First-principles data

La2ZnO4 (P-1), sulfur incorporated on the oxygen sublattice (site 4 of 4), 1 in every 16 substituted | r²SCAN+D3(BJ) | computed largest energy gap near the Fermi level 3.444 eV | computed ε(lowest unoccupied) − ε(highest occupied) 3.444 eV
Pt2Si (P31m), chromium incorporated on the silicon sublattice (9-fold site), 1 in every 9 substituted | DFT (PBEsol) | a-axis lattice constant 6.594 Å | c 3.456 Å | average distance from the dopant site to its 9 nearest neighbors 2.565 Å | volume change per atom 0.622 %
CsLi2BiBr6 (R-3), titanium incorporated on the bismuth sublattice, 1 in every 4 substituted | DFT (r2SCAN) (remark: doubtful) | energy of substitution -2.10 eV
TaGe2 (P6222) | DFT (PBEsol) | average DOS within approximately ±0.2 eV of the Fermi level 0.365 states/eV per atom
ordered Cd0.8Zn0.2S0.6Se0.4(010) surface (Cm), 8.2 Å slab | vdW-DF-cx | computed smallest valence-to-conduction band gap at the same k-point 1.816 eV
Sr4Ti4O11 (Pmm2), neutral missing oxygen atom (site 5 of 5), periodic cell with 38 atoms | hybrid DFT (HSE06) (remark: doubtful) | net spin magnetization integrated over the cell 3.981 μB
Ti7Co6 (R-3m), neutral oxygen interstitial, periodic cell with 52 atoms | DFT (r2SCAN) | maximum host-atom displacement 0.351 Å
AuCuSi (F-43m), neutral oxygen interstitial, periodic cell with 24 atoms | DFT (LDA) | average DOS within approximately ±0.4 eV of the Fermi level 0.333 states/eV per atom
La2CoSi2 (C2/m) | DFT (r2SCAN) | average DOS within approximately ±0.4 eV of the Fermi level 0.764 states/eV per atom
ScHfCoZn(110) surface (P4mm), 4.5 Å slab | DFT (PBEsol) | surface energy γ 1.61 J m⁻²
c-Hf3N4 | HISS | computed largest energy gap near the Fermi level 2.445 eV | computed ε(lowest unoccupied) − ε(highest occupied) 2.445 eV [expt.: band gap = 1.8 eV (cubic (c-Hf3N4))]
Ag2SiTe3 (P21/c) | DFT (PBEsol) | modulus of rigidity (Hill average) 13.04 GPa | isotropic Young's modulus in the Voigt–Reuss–Hill (VRH) scheme 34.63 GPa | Voigt-Reuss-Hill Poisson ratio ν_VRH 0.327 | vL (polycrystal) 2.857 km s⁻¹ | polycrystalline shear wave velocity 1.448 km s⁻¹
Hf6IrSb2 (P31m), indium incorporated on the antimony sublattice, 1 in every 6 substituted | DFT (r2SCAN) | average DOS within approximately ±0.4 eV of the Fermi level 0.640 states/eV per atom
Bi3SbS2Se4 (Pm) | HSE06+D3(BJ) | enthalpy of formation -0.41 eV per atom
CuGeO3 (C2/m), 2D sheet, thickness 1 layer | DFT (r2SCAN) (remark: not the ground state; doubtful: it includes the strain energy of another functional's geometry) | enthalpy of formation -1.31 eV per atom
Pb2SSe (P4/nmm), neutral Se vacancy, 32-atom cell, from the pure elements | DFT (PBEsol) | defect formation enthalpy ΔHf 2.06 eV